We ran PBE+D3(BJ) on Sn3SSe5 (P3m1) and found that its cell parameter a is 3.805 Å and its unit-cell edge length c is 18.10 Å.

We ran PBEsol on Al-site Si (Si(Al)) in Ga3AlAsP2Sb (Aem2) (site fraction 1/4) and found that its cell parameter a is 8.008 Å, its length of lattice vector b is 8.102 Å, its unit-cell edge length c is 11.14 Å, its average distance from the dopant site to its 4 nearest neighbors is 2.342 Å and its lattice volume change on a per-atom basis is -0.495 %.

When Sn5ZnO6 (Pm) is calculated with r2SCAN+D3(BJ), the cell parameter a is 6.059 Å, the length of lattice vector b is 3.842 Å, the unit-cell edge length c is 8.929 Å, the calculated density is 6.060 g cm⁻³, the average nearest-neighbor distance is 2.131 Å and the conventional unit cell angle β is 95.64 deg.

We ran r2SCAN on Al-site Hg (Hg(Al)) (site 2 of 2) in ScInAl2S6 (R3) (Hg doping level: 25%) and found that its cell parameter a is 6.385 Å, its unit-cell edge length c is 17.14 Å and its lattice volume change on a per-atom basis is 3.946 %.

We ran PBE+D3(BJ) on HfVS4 (P2/m) and found that its cell parameter a is 5.583 Å, its length of lattice vector b is 3.416 Å, its unit-cell edge length c is 5.934 Å, its calculated density is 5.248 g cm⁻³, its average nearest-neighbor distance is 2.416 Å and its conventional unit cell angle β is 90.13 deg.

We ran PBE+D3(BJ) on Sb substituting for Se (next to 3 W) in TaWSe4 (P-6m2) (under +0.5% of biaxial strain in the (0001) plane, 1 in 16) and found that its cell parameter a is 3.380 Å, its unit-cell edge length c is 12.34 Å, its average distance from the dopant site to its 3 nearest neighbors is 2.740 Å and its lattice volume change on a per-atom basis is -1.353 %.

We ran PBEsol on Sn substituting for Ti in HfTi2N3 (P-3m1) (1 in 8) and found that its cell parameter a is 3.092 Å, its unit-cell edge length c is 7.478 Å, its average distance from the dopant site to its 6 nearest neighbors is 2.172 Å and its lattice volume change on a per-atom basis is 2.955 %.

We ran PBE on Rh2O3 (R-3c) and found that its cell parameter a is 5.184 Å and its unit-cell edge length c is 14.04 Å. In the lab, it shows a = 5.11, c = 13.83 Å (D5_1 type (corundum)).